## Ti in P6_3/mmc, one chlorine atom captured by a single vacancy, Cl next to 5 Ti, including the vacancy's formation, Cl taken from Cl2 gas
PBEsol on rescaled r²SCAN geometries results
remark: not checked against measurements
solution energy without ZPE correction: 0.41 eV
ΔE_sol (with r2SCAN ZPE correction): 0.44 eV

## Ce-doped antipolar orthorhombic Pbca Hf0.5Zr0.5O2 with 12.5% of the cation sites occupied by Ce, clamped to the polar phase's (001) plane at -2% biaxial strain, in its own lowest orientation, one quasi-random Hf14Zr14Ce4O64 cell
DFT-LDA results
remark: not checked against measurements
min(a_pc, b_pc, c_pc): 4.949 Å
median of the three pseudocubic lattice parameters: 5.125 Å
long-axis lattice parameter of the pseudocubic cell: 5.242 Å